DFT results

## ZrSn₃S₅BrTe₂ (Cm), close pair
PBEsol results
density of electronic states g(E) within roughly 0.4 eV on either side of the Fermi level: 0.276 states/eV per atom

## FeB (Cmcm), Zr substituting for Fe, 1 in 12
PBEsol results
density of electronic states g(E) within roughly 0.4 eV on either side of the Fermi level: 0.731 states/eV per atom
spin polarisation in the vicinity of the Fermi level: -39.78 %
net spin magnetization integrated over the cell: 10.69 μB
maximum atom-resolved spin moment: 1.237 μB

## Hf₄AlC₂Se (P6̄m2)
r2SCAN+SOC results
density of electronic states g(E) within roughly 0.4 eV on either side of the Fermi level: 0.230 states/eV per atom

## Sc6Ru3Ir2 (Immm)
WC results
density of electronic states g(E) within roughly 0.4 eV on either side of the Fermi level: 0.583 states/eV per atom